trigonal SnLaCsBr6 (P312, #149)
functional: r²SCAN+rVV10
unsigned quadrupole coupling constant (QCC) of La: 3.62 MHz
highest La NQR frequency: 0.775 MHz
electric field gradient V_zz at Sn: -0.65 ×10²¹ V/m²
tin electric field gradient (EFG) asymmetry parameter: 0.00
electric field gradient V_zz at Br: 9.22 ×10²¹ V/m²
bromine electric field gradient (EFG) asymmetry parameter: 0.81